Q: What does HSE06 give for AlCu$_2$Ti in P6$_3$/mmc, No. 194 (remark: doubtful: it includes the strain energy of another functional's geometry)?
A: The formation energy per atom is -0.22 eV per atom.